First-principles data

* intermetallic AlIrNiGa (F-43m): PBEsol formation energy -0.6 eV per atom
* Mg3Hg3Se4Te2 (P3m1): HSE06 formation energy -0.8 eV per atom
* Bi6O8Te (R-3): LAK (remark: doubtful: it includes the strain energy of another functional's geometry) formation energy -1.2 eV per atom
* Ba3SiCl2 (Immm): PBEsol formation energy -1.5 eV per atom
* ordered Ba2.5Sr1.5CaZn (Imm2): HSE06 (remark: doubtful: it includes the strain energy of another functional's geometry) formation energy 0.0 eV per atom
* In2BiSb (P-4m2): LDA formation energy 0.0 eV per atom
* Co2PtNiSi2 (cobalt platinum nickel silicide) (P-4m2): PET-OMat-S (machine-learned potential) formation energy -0.4 eV per atom
* Sc5Ag4Cd (P4/mmm): PBEsol formation energy -0.3 eV per atom